First-principles data

With HISS, we obtain for a C vacancy near the nitrided SiO2/4H-SiC interfaces on both polar faces (1.3 Å into the 4H-SiC from interface 1, the Si face, (0001), of 4H-SiC against nitrided SiO2, at a site bonded to 4 Si) (remark: one site in one model; the defect moves or rebonds away from this site; the same calculation in HSE06 missed its lab check) a spacing of the (q/q−1) and (q+1/q) charge transition levels, U_eff = ε(q/q−1) − ε(q+1/q), at q = +1 of 0.43 eV and a spacing of the (q/q−1) and (q+1/q) charge transition levels, U_eff = ε(q/q−1) − ε(q+1/q), at q = 0 of 0.81 eV.